Computed values

Calculations on a tungsten-for-chromium substitution in chromium gallium carbide MAX phase (on 1 of 16 sublattice sites) with PBEsol yield a unit cell dimension a of 2.848 angstrom, a c lattice constant of 12.43 angstrom, an average distance from the dopant site to its 3 nearest neighbors of 2.057 angstrom and a volumetric strain based on volume per atom of 1.634 %.
As measured, MgNi2Sb (Fm-3m) has a = 6.062 Å (Cu2MnAl type). With r2SCAN, we obtain for L21 MgNi$_{2}$Sb a unit cell dimension a of 6.110 angstrom.